Computed values

## C5H4N2O2 (P21/m)
HSE12s results
theoretical VBM–CBM gap: 4.58 eV

## C6H12Se2 (#2)
LDA results
theoretical VBM–CBM gap: 1.67 eV

## Ga2Ni2Sr (#70)
optB88-vdW results
theoretical VBM–CBM gap: 0.00 eV

## Ti2Ta2CoAl7 (Imm2), -1.5% biaxial strain in the (001) plane
PBEsol+DMFT results
theoretical VBM–CBM gap: 0.00 eV